First-principles data

A neutral Hf vacancy defect in tetragonal Hf₂Sb in P4/nmm was studied in DFT (PBEsol), where its change of the net moment by a vacancy equals 0.00 μB.
A neutral Cu vacancy defect in tetragonal Ti₃Cu₂Ag in P4/nmm was studied in r2SCAN meta-GGA, where its change of the net moment by a vacancy equals 1.1 μB.